* CHoNi in P4_2/mmc: DFT (r2SCAN) cell volume per atom 15 Å^3/atom
* NaSbSr in P4/nmm: DFT (r2SCAN) mass per unit volume 3.98 g/cm3, decomposition energy ΔEd (compound minus competing phases) 25 meV/atom, E_coh 2.81 eV per atom